First-principles data

formula & case & method & remark & shortest pseudocubic lattice parameter [Å] & intermediate edge length of the pseudocubic cell [Å] & longest pseudocubic axis [Å] \\
\hline
antipolar orthorhombic (Pbca) Hf$_{0.5}$Zr$_{0.5}$O$_{2}$ co-doped with 6.25 cat.% Al and 6.25 cat.% Ta & in-plane cell vectors of the polar phase's (001) plane scaled by -2% biaxial strain, own orientation of lowest energy, one special quasi-random Hf$_{14}$Zr$_{14}$Al$_{2}$Ta$_{2}$O$_{64}$ cell & DFT-r2SCAN & not checked against measurements & 4.910 & 5.168 & 5.217 \\
antipolar Pbca phase of Hf$_{0.5}$Zr$_{0.5}$O$_{2}$ with 3.12% of anion sites occupied by N and 1.56% of O sites left vacant for charge compensation & in-plane cell vectors of the polar phase's (111) plane scaled by +2% biaxial strain, own orientation of lowest energy, one special quasi-random Hf$_{16}$Zr$_{16}$O$_{61}$N$_{2}$ cell & DFT-PBEsol & not checked against measurements & 5.071 & 5.106 & 5.272 \\